Computed values

crystal & space group & theory & result \\
\hline
Ga₇P₄As₃ & R3m & HSE06 & calculated smallest direct gap 1.991 eV \\
TiSnS₂Se₂ & P1 & r2SCAN+D3(BJ) & calculated band gap 0.00 eV \\
CuAg₂C₃N₃S₃ & Cm & r2SCAN & lattice constant a 7.083 Å; lattice constant b 12.27 Å; lattice constant c 6.064 Å; density 3.058 g/cm³; mean distance to the nearest neighbour 1.519 Å; β of the conventional cell 110.8 ° \\
CsN3 & R-3m & DD-PBE0 & calculated band gap 7.11 eV \\